DFT (r2SCAN) predicts that near-interface N vacancy in Al$_2$O$_3$/Al$_{0.25}$Ga$_{0.75}$N(0001) (1.5 Å inside Al$_{0.25}$Ga$_{0.75}$N from interface 1, Al$_2$O$_3$/Al$_{0.25}$Ga$_{0.75}$N on the (0001) Ga face) (remark: one site in one model; the defect moves or rebonds away from this site; a lower state of another sort isn't counted; the same calculation in HSE06 missed its lab check) has a transition level above valence band of Al0.25Ga0.75N (+3/+1) of 1.02 eV.
DFT (r2SCAN) gives interstitial H near Si$_3$N$_4$ on polar Al$_{0.25}$Ga$_{0.75}$N faces (in the amorphous Si$_3$N$_4$ layer adjoining the N face of Al$_{0.25}$Ga$_{0.75}$N, (000$\bar{1}$), 5.7 Å away from interface 2, the +1 charge state binding to 1 N, the -1 state to 1 Si) (remark: one site in one model; one charge is only metastable; its rebonding leaves an atom further out short of a bond; the H stays a proton, with its electrons on the stack's own atoms; the same calculation in HSE06 missed its lab check) a transition level above valence band of Al0.25Ga0.75N (+1/0) of 3.82 eV.